First-principles data

Compound & Space group & Theory & Average interband dielectric loss factor ε″ over the 800–2500 nm band \\
\hline
Sc6HfS8 & Fm-3m, #225 & r²SCAN & 10 \\